| Crystal | Symmetry | System | Method | Remark | Highest zone-center phonon frequency [cm⁻¹] |
|---|---|---|---|---|---|
| intermetallic WCo4Al3 | I4/mmm | fixed WRu4Al3 cell | DFT (PBEsol) | without LO-TO splitting | 307 |
| SnZr3STe7 | P3m1 | under biaxial strain of -3.6% in the (0001) plane | rVV10 | without LO-TO splitting | 273 |
| tungsten iridium silicide WIr2Si2 | P-3m1 | - | DFT (PBEsol) | without LO-TO splitting | 368 |
| intermetallic ReAlSn | P4/nmm | - | DFT (r2SCAN) | without LO-TO splitting | 410 |
| tantalum titanium indium boride TaTi2InB | P4/mmm | - | HISS | without LO-TO splitting | 751 |
| SnTiSe2Te2 | P3m1 | - | rev-vdW-DF2 | without LO-TO splitting | 257 |
| sodium yttrium bismuth oxide Na2YBiO4 | P2/m | - | r2SCAN+D3(BJ) | without LO-TO splitting | 486 |
| TiPt2S2Se4 | P3m1 | under 4 GPa pressure | rVV10 | without LO-TO splitting | 316 |
| intermetallic ZnTiIrGa | F-43m | - | DFT (PBEsol) | without LO-TO splitting | 256 |
| intermetallic Sc2ZrIn | P4/mmm | under biaxial strain of +2% in the (001) plane | DFT (PBEsol) | without LO-TO splitting | 216 |
| ZnHg2SeTe2 | P3m1 | - | DFT (LDA) | without LO-TO splitting | 192 |
| intermetallic MoCo | P4/mmm | under biaxial strain of -2% in the (001) plane | DFT (r2SCAN) | without LO-TO splitting | 249 |
| Hg2GeSiAs4 | I-4 | uniaxial strain ε = -1% along [001] | PET-OMat-S (machine-learned potential) | without LO-TO splitting | 348 |
| potassium lithium phosphide KLi2P | R3m | - | PET-OMat-S+D3(BJ) (machine-learned potential) | without LO-TO splitting | 485 |
| CsAcSeTe | R3m | - | PET-OMat-S (machine-learned potential) | without LO-TO splitting | 125 |
| tin iodide SnI2 | P3m1 | shear strain of +2.25% between the [0001] and [1-100] directions | r2SCAN+rVV10 | without LO-TO splitting | 152 |
| GeSi7 | Pmm2 | - | PET-OMAD-S (machine-learned potential) | without LO-TO splitting | 498 |
| In3BN3P | P3m1 | +2% biaxial strain in the (11-20) plane | N12 | doubtful: the smearing may have much effect on the result; without LO-TO splitting | 895 |
| rubidium phosphide RbP3 | I4/mcm | - | DFT (PBEsol) | without LO-TO splitting | 783 |
| Mg2PbGeN4 | Pmn21 | - | DFT (PBEsol) | without LO-TO splitting | 695 |
| sodium lithium bismuth iodide NaLi2BiI6 | R3 | under biaxial strain of -1.5% in the (0001) plane | DFT (PBEsol) | without LO-TO splitting | 230 |
| strontium lithium antimonide SrLiSb | P-6m2 | - | DFT (r2SCAN) | without LO-TO splitting | 382 |
| intermetallic RhPd2Sn | P4/mmm | fixed RhNi2Sn cell | DFT (r2SCAN) | without LO-TO splitting | 294 |
| intermetallic YScZnNi | F-43m | - | DFT (PBEsol) | without LO-TO splitting | 206 |